We ran HSE06 hybrid DFT on trigonal W2Tl6TeO18 (P321) and found that its calculated direct band gap is 1.95 eV and its calculated band gap including spin-orbit coupling is 1.95 eV. When rhombohedral ZrGaTe3 (R-3) is calculated with HSE06 hybrid DFT, the calculated direct band gap is 1.06 eV and the calculated band gap including spin-orbit coupling is 0.45 eV. We ran HSE06 hybrid DFT on rhombohedral Np2Te3 (R-3m) and found that its calculated direct band gap is 1.89 eV and its calculated band gap including spin-orbit coupling is 1.30 eV. When K2Si2O5 (I4/mcm) is calculated with HSE06 hybrid DFT, the calculated direct band gap is 4.94 eV. We ran r2SCANh on ScAsS (Pnma) and found that its calculated direct band gap is 0.83 eV, its calculated band gap including spin-orbit coupling is 0.55 eV, its mass density is 4.27 g/cm³ and its energy above the convex hull of competing phases is 121 meV/atom. When monoclinic Rb8Zn4Ge4O17 (P21) is calculated with HSE06 hybrid DFT, the calculated direct band gap is 4.44 eV and the calculated band gap including spin-orbit coupling is 4.44 eV. We ran HSE06 hybrid DFT on orthorhombic YP3O9 (C2221) and found that its calculated direct band gap is 7.61 eV and its calculated band gap including spin-orbit coupling is 7.61 eV. We ran r2SCAN+rVV10 on tetragonal AlCd2SbCl4 (I41/a) and found that its calculated direct band gap is 2.45 eV. Measurements on RuTe2 (phase not stated) find a band gap of 0.25 eV. When marcasite-type RuTe2 (Pnnm) is calculated with HSE06 hybrid DFT, the calculated direct band gap is 1.72 eV and the calculated band gap including spin-orbit coupling is 0.98 eV. We ran r2SCAN meta-GGA on monoclinic Ba2B2O5 (P21/c) and found that its calculated direct band gap is 4.66 eV. We ran HSE06 hybrid DFT on tetragonal Hf2O2SeS (P4mm) and found that its calculated direct band gap is 1.80 eV. When tetragonal TaAuCu2Te4 (P-42m) is calculated with r2SCAN+rVV10, the calculated direct band gap is 1.61 eV. We ran HSE06 hybrid DFT on orthorhombic Pa2Pt2Y2Ce7O24 (Immm) and found that its calculated direct band gap is 1.87 eV. We ran r2SCAN+U+rVV10 on tetragonal VSbO5 (P41212) and found that its calculated direct band gap is 2.50 eV. We ran HSE06 hybrid DFT on rhombohedral Al2In2CuF15 (R-3c) and found that its calculated direct band gap is 4.15 eV and its calculated band gap including spin-orbit coupling is 4.09 eV. We ran HSE06 hybrid DFT on monoclinic AlTlS2 (C2/c) and found that its calculated direct band gap is 2.61 eV and its calculated band gap including spin-orbit coupling is 2.31 eV. We ran r2SCANh on tetragonal AgPH2S (P-4) and found that its calculated direct band gap is 2.56 eV, its mass density is 2.98 g/cm³ and its energy above the convex hull of competing phases is 59 meV/atom. We ran HSE06 hybrid DFT on orthorhombic Be3S2H2Se2 (Fdd2) and found that its calculated direct band gap is 4.18 eV and its calculated band gap including spin-orbit coupling is 4.11 eV. When CsVTeO6 (Ima2) is calculated with HSE06 hybrid DFT, the calculated direct band gap is 3.48 eV. Experiment gives Pb5O8 (phase not stated) a density of 9.514 g/cm³ (tetragonal). When monoclinic Pb5O8 (C2/m) is calculated with r2SCANh, the calculated direct band gap is 2.27 eV, the calculated band gap including spin-orbit coupling is 1.96 eV, the mass density is 8.84 g/cm³ and the energy above the convex hull of competing phases is 29 meV/atom. We ran HSE06 hybrid DFT on rhombohedral Sc2Zn2O5 (R3m) and found that its calculated direct band gap is 4.26 eV. We ran HSE06 hybrid DFT on triclinic Hf4La3RbSb2Te2O24 (P1) and found that its calculated direct band gap is 5.00 eV. We ran HSE06 hybrid DFT on cubic Tc2Y2O7 (Fd-3m) and found that its calculated direct band gap is 2.92 eV. We ran HSE06 hybrid DFT on hexagonal Hf2ScCuN4 (P63/mmc) and found that its calculated direct band gap is 2.34 eV and its calculated band gap including spin-orbit coupling is 1.89 eV.